Computed values

At the PBEsol level, the (100) surface of Cs2PdI6 (space group I4/mmm) (9.2 Å film) shows an E_vac − E_CBM of 4.9 eV.

At the r²SCAN level, a sheet of MnBi2Te4 shows an E_vac − E_CBM of 4.0 eV.

At the SCAN level, the (100) surface plane of PbSnSe₂ (space group P4/nmm, #129) (6.5 Å thick) shows an E_vac − E_CBM of 4.1 eV.

According to LDA, an atomically thin sheet of Ga₃Te₂Se (space group Cm, #8) (number of layers: 1) (remark: doubtful) has an E_vac − E_CBM of 4.0 eV.

Measurements on In2O3 (Ia-3) find an electron affinity of 4.5 eV. According to PBE, the (0001) surface plane of rhombohedral indium(III) oxide (9.8 Å thick) has an E_vac − E_CBM of 5.1 eV.

According to r²SCAN, the (100) surface plane of Ge₄Si (space group C2/m, #12) (H-terminated 17.1 Å slab) (remark: doubtful: the cell's symmetry or starting geometry may have kept it from a lower structure) has an E_vac − E_CBM of 3.4 eV.

At the PBE+D3(BJ) level, the (110) surface of Li3As (space group Fm-3m) (15.2 Å film) shows an E_vac − E_CBM of 2.8 eV.

At the vdW-DF-cx level, an atomically thin sheet of Mo₂S₃Te (space group P2₁/m, #11) (thickness of 2 layers) shows an E_vac − E_CBM of 4.9 eV.

At the r2SCAN+rVV10 level, an atomically thin sheet of thallium(I) oxide (space group R3̄m, #166) (thickness of 2 layers) shows an E_vac − E_CBM of 3.9 eV.

According to PBE, the (100) surface plane of MgHg₄Te₅ (space group I4̄m2, #119) (9.2 Å thick) has an E_vac − E_CBM of 3.9 eV.

According to HSE06@PBE, an atomically thin sheet of Mg₂ClBr₃ (space group P2/m, #10) (thickness of 2 layers) has an E_vac − E_CBM of 2.2 eV.

At the HSE06@PBE level, an atomically thin sheet of lead oxalate (space group P1̄, #2) (thickness of 2 layers) shows an E_vac − E_CBM of 2.3 eV.

According to LDA, an atomically thin sheet of Zr₃TiSe₈ (space group Pmm2, #25) (thickness of 2 layers) (remark: doubtful) has an E_vac − E_CBM of 5.4 eV.

According to HSE03, an atomically thin sheet of MoSSe (space group P3̄m1, #164) (thickness of 3 layers) (remark: doubtful) has an E_vac − E_CBM of 3.8 eV.

According to PBEsol, an atomically thin sheet of GaSb₃Se₂Te₄ (remark: doubtful) has an E_vac − E_CBM of 4.8 eV.

At the PBE level, the (112̄0) surface plane of yttrium cobaltite (space group R3̄c, #167) (7.9 Å thick) shows an E_vac − E_CBM of 4.9 eV.